First-principles data

crystal & symmetry & functional & density of states within about 0.2 eV of the Fermi energy [states/eV per atom] & mean magnitude of the group velocity on the Fermi surface [10⁵ m/s] \\
\hline
CuRhSe$_{2}$ & R$\bar{3}$m, #166 & r2SCAN & 0.397 & 4.144 \\